r²SCAN predicts that ordered Ta₀.₂Nb₀.₈Ru (space group P2/m) (+2.4% strain along the [001] axis, no transverse cell relaxation) (remark: doubtful) has an energy relative to the unstrained structure of 9.362 meV/atom.
r²SCAN predicts that full-Heusler Ru₂TiSi (+0.5% uniaxial strain parallel to [110]) has an energy relative to the unstrained structure of 0.313 meV/atom and a σ (uniaxial, tension positive) of 1.786 GPa.
PET-MAD-S 1.6 (machine-learned potential) gives boron subarsenide (B₆As) (shear strain of +1.5% between the [0001] and [112̄0] directions) an energy relative to the unstrained structure of 0.979 meV/atom and a shearing stress of 2.257 GPa.
MACE-MPA-0 (machine-learned potential) gives RuTiBa₄O₈ (space group Cmmm) (-1.5% strain along the [010] axis, no transverse cell relaxation) an energy relative to the unstrained structure of 1.991 meV/atom and a σ (uniaxial, tension positive) of -2.755 GPa.